Simulation summary

Within PBEsol, copper indium antimonide (CuIn₂Sb₂) [P2₁/c] is found to have a lowest optical phonon at the zone centre (negative if imaginary) of 33.92 cm⁻¹. Within PBEsol, strontium yttrium sulfide (Sr₂YS₃) [P3̄m1] is found to have a lowest optical phonon at the zone centre (negative if imaginary) of 102.8 cm⁻¹. Within MACE-MPA-0 (machine-learned potential), magnesium yttrium nickel silicide (MgYNi₂Si₂) [P3̄m1] is found to have a lowest optical phonon at the zone centre (negative if imaginary) of 85.69 cm⁻¹. lanthanum ruthenium selenide (La₅RuSe₄) [I4/m] was studied in PET-OMAD-S (machine-learned potential), where its lowest optical phonon at the zone centre (negative if imaginary) equals 33.02 cm⁻¹. Within SevenNet-l3i5 (machine-learned potential), TiPt2Zn2 [C2/m] is found to have a lowest optical phonon at the zone centre (negative if imaginary) of 94.45 cm⁻¹. Within PET-MAD-S 1.6 (machine-learned potential), vanadium germanide (V₇Ge) [I4/mmm] is found to have a lowest optical phonon at the zone centre (negative if imaginary) of 137.0 cm⁻¹. SrMgZn₂ intermetallic [R3̄m] was studied in MACE-MPA-0 (machine-learned potential), where its lowest optical phonon at the zone centre (negative if imaginary) equals 83.58 cm⁻¹. Within MACE-MPA-0 (machine-learned potential), BaIn₂Ga₂ intermetallic [I4/mmm] is found to have a lowest optical phonon at the zone centre (negative if imaginary) of 42.72 cm⁻¹. ZrTiPd intermetallic [I4mm] was studied in MACE-MPA-0 (machine-learned potential), where its lowest optical phonon at the zone centre (negative if imaginary) equals 125.2 cm⁻¹. zirconium selenide (Zr₃Se) [I4̄] was studied in PET-OMat-S (machine-learned potential), where its lowest optical phonon at the zone centre (negative if imaginary) equals 57.19 cm⁻¹. Rb₂PBr₅ [I4mm] was studied in PET-OMat-S (machine-learned potential), where its lowest optical phonon at the zone centre (negative if imaginary) equals 23.79 cm⁻¹. W₅Mo₃ intermetallic [R32] was studied in EAM (force field), where its lowest optical phonon at the zone centre (negative if imaginary) equals 108.3 cm⁻¹. Mg₈Ag₆Sn intermetallic [R3̄] was studied in PBEsol, where its lowest optical phonon at the zone centre (negative if imaginary) equals 47.60 cm⁻¹. yttrium scandium chromium oxide (YScCr₂O₈) [I4̄m2] was studied in PBEsol, where its lowest optical phonon at the zone centre (negative if imaginary) equals 82.38 cm⁻¹. Within PBEsol, zirconium tantalum germanide (Zr₂TaGe₆) [C222] is found to have a lowest optical phonon at the zone centre (negative if imaginary) of 87.37 cm⁻¹. Within PBEsol, CaTlSbCl6 [P312] is found to have a lowest optical phonon at the zone centre (negative if imaginary) of 27.54 cm⁻¹, a mean electronic relative permittivity of 3.625, a long-wavelength refractive index (mean over directions) of 1.904 and a birefringence (extraordinary less ordinary index) of -0.050.